Hf₂Ta₃Nb₂C₇ (I4mm, No. 107), substitutional B on the C site (site 6 of 7), 14.3% B-doped
functional: r2SCAN-L
DOS near E_F (about ±0.4 eV): 0.309 states/eV per atom